Calculated properties

Q: What does PBEsol on r2SCAN+rVV10 geometries give for a free-standing (101) film of 3 cation layers cut from tetragonal (P42/nmc) HfO2 (indexed on a 3.6 × 3.6 × 5.2 Å cell, with 4 × (O replaced by 2 F) on each face per 45 Å² cell) (remark: not checked against measurements)?
A: The energy of the crystal that it was cut from relative to the bulk monoclinic (P21/c) phase is 134.8 meV per cation.

Task: estimate the LDA on r2SCAN+rVV10 geometries result for a free-standing (001) slab of tetragonal (P42/nmc) Hf₀.₅Zr₀.₅O₂ with 6 cation layers (orientation referred to a 3.6 Å × 3.6 Å × 5.2 Å cell, cation planes alternately Hf and Zr, 2 surface O replaced 1:1 with NH per 26 Å² on each face) (remark: not checked against measurements).
Answer: energy of the crystal that it was cut from relative to the bulk monoclinic (P21/c) phase 84.5 meV per cation

Q: What does one-shot HSE06 on r2SCAN+rVV10 orbitals and geometries give for a polar o-phase (Pca21) ZrO₂ (111) film with 5 layers of metal ions and vacuum on both sides (polar direction [001], 1×2 periodicity, OH⁻/H⁺ adsorbed on the positive/negative surface, 3 of each ion per 92 Å² cell) (remark: not checked against measurements)?
A: The energy of the crystal that it was cut from relative to the bulk monoclinic (P21/c) phase is 62.4 meV per cation.